Calculated properties

## β-Al₀.₂₅In₀.₂₅Ga₁.₅O₃/β-Al₁.₅In₀.₂₅Ga₀.₂₅O₃ heterostructure on β-Al₀.₂₅In₀.₂₅Ga₁.₅O₃(010)
a dielectric-dependent hybrid with spin–orbit coupling results
remark: this method failed a lab check: barrier for holes
valence band discontinuity ΔE_v (positive if higher in β-Al₀.₂₅In₀.₂₅Ga₁.₅O₃): 0.196 eV

## InAs/Hg₀.₃₇₅Zn₀.₁₂₅Cd₀.₅Se₀.₅₆₂₅Te₀.₄₃₇₅ heterostructure on GaSb(110)
HSE06 with spin–orbit coupling results
valence band discontinuity ΔE_v (positive if higher in InAs): 0.0306 eV
calculated bandgap of InAs: 0.253 eV
calculated bandgap of Hg₀.₃₇₅Zn₀.₁₂₅Cd₀.₅Se₀.₅₆₂₅Te₀.₄₃₇₅: 0.579 eV